Computed values

| crystal | symmetry | functional | C–N nearest-neighbor distance [Å] | C–S nearest-neighbor distance [Å] | Ba–N nearest-neighbor distance [Å] | Ba–Cl nearest-neighbor distance [Å] |
|---|---|---|---|---|---|---|
| Ba(SCN)Cl | #11 | DFT-r2SCAN | 1.18 | 1.63 | 2.87 | 3.17 |